formula	space group	case	functional	remark	result	experiment
V-W-Pd compound V$_{5}$W$_{3}$Pd$_{4}$	I4mm, no. 107	I4mm atomic arrangement with 50% mixed pairs	optB88-vdW	doubtful: it includes the strain energy of another functional's geometry	formation energy 0.0 eV per atom	-
V-Mo compound VMo$_{2}$	I4/mmm, no. 139	-	PBEsol	-	density of states within about 0.2 eV of the Fermi level 0.518 states/eV per atom; mean Fermi velocity 6.782 10⁵ m/s	-
iron cobalt selenide FeCoSe	P$\bar{3}$m1, no. 164	-	rev-vdW-DF2	-	reflectance at 589 nm 55.26 %; refractive index at 589 nm 3.030; extinction coefficient at 589 nm 3.294; refractive index at 193 nm 1.558; extinction coefficient at 193 nm 1.823	-
osmium germanide Os$_{3}$Ge	P6$_{3}$/mmc, no. 194	-	HSE06	-	formation energy 0.5 eV per atom	-
tantalum vanadium cobalt silicide TaV$_{3}$Co$_{4}$Si$_{4}$	Pm, no. 6	-	PET-OMat-S (machine-learned potential)	-	shear modulus (Hill average) 113.0 GPa; Young's modulus (Hill average) 287.5 GPa; Poisson's ratio (Hill average) 0.272; longitudinal speed of sound in a polycrystal 6.883 km/s; transverse speed of sound in a polycrystal 3.854 km/s; elastic Debye temperature 551.8 K	-
AgSbGa$_{2}$S$_{5}$	-	2D slab, biaxial in-plane strain ε = +1%	PBEsol+D3(BJ)	-	energy relative to the unstrained cell 1.138 meV/atom; mean in-plane stress, positive in tension 1.477 N/m	-
ZnCd$_{5}$Se$_{3}$Te$_{3}$	Pm, no. 6	-	r²SCAN-L	-	formation energy -0.6 eV per atom	-
Ca-Ti-In compound CaTi$_{2}$In$_{4}$	I4/mmm, no. 139	-	HSE06	-	formation energy -0.3 eV per atom	-
gadolinium fluoride GdF$_{3}$	P6$_{3}$/m, no. 176	-	HSE06	-	calculated band gap 9.9 eV	GdF3 (Pnma): band gap = 11.0 eV (film)
Co-Pd-Ni compound Co$_{2}$Pd$_{3}$Ni	C2/m, no. 12	-	PBEsol+DMFT	-	largest lasting moment of a d shell in the paramagnet 1.818 μB; largest instantaneous moment of a d shell 1.961 μB	-
AsNiO$_{3}$	Pnma, no. 62	-	PET-OMat-S (machine-learned potential)	not the ground state	bulk modulus 104 GPa	-
Mn-Co-Zn compound MnCo$_{2}$Zn	R$\bar{3}$m, no. 166	-	r2SCAN	not the ground state; doubtful	net magnetic moment 0.0 μB per atom	-
Cl	Pbca, no. 61	-	rVV10	-	mean electron effective mass 1.35 electron masses	-
URuGa5	P4/mmm	-	PET-OMat-S (machine-learned potential)	not the ground state	volume 18 Å³ per atom	-
NbWFe2Co8	P-4m2	+0.75% biaxial strain in the (100) plane	r2SCAN	-	density of states within about 0.4 eV of the Fermi level 1.046 states/eV per atom; spin polarisation near the Fermi level -50.33 %; largest spin moment on one atom 2.924 μB	-
FeIrPt6	I4/mmm	+2% biaxial strain in the (001) plane, other dimensions held	PBEsol	-	density of states within about 0.2 eV of the Fermi level 0.929 states/eV per atom; spin polarisation near the Fermi level 11.35 %; largest spin moment on one atom 3.189 μB; magnetocrystalline anisotropy (positive for an easy axis) -0.404 meV/atom; magnetocrystalline anisotropy per volume (positive for an easy axis) -4.287 MJ/m³; orbital moment of the most magnetic element 0.073 μB	-
La$_{2}$Ir$_{4}$GePb$_{3}$	P$\bar{4}$m2, no. 115	-	TM	doubtful: it includes the strain energy of another functional's geometry	formation energy -0.2 eV per atom	-
CdSc2O4	P-42m	-	optB88-vdW	-	calculated band gap 2.7 eV	-
Ru2As2TeSe	P-1	-	HSE06	-	calculated band gap 1.6 eV	-
TiCoRhSi	Cmmm	+2% biaxial strain in the (001) plane	r2SCAN	-	calculated band gap 0.0 eV	-
CsCl-type VRu	-	+2.4% uniaxial strain parallel to [111]	WC	-	density of states within about 0.2 eV of the Fermi level 1.694 states/eV per atom; mean Fermi velocity 2.955 10⁵ m/s	-
Fe-Ir-Ni compound Fe$_{3}$Ir$_{2}$Ni$_{5}$	P3m1, no. 156	+3% uniaxial strain parallel to [0001]	v2-sregTM	-	density of states within about 0.2 eV of the Fermi level 1.163 states/eV per atom; spin polarisation near the Fermi level -29.73 %; largest spin moment on one atom 2.656 μB	-
C$_{2}$H$_{8}$ClNOPb	P$\bar{1}$, no. 2	-	LDA	doubtful	hole mass (harmonic mean over directions) 5.873 m_e	-
XeC$_{2}$O$_{4}$F$_{2}$	C2/m, no. 12	at 0.5 gigapascals	rVV10	-	volume 16 Å³ per atom	-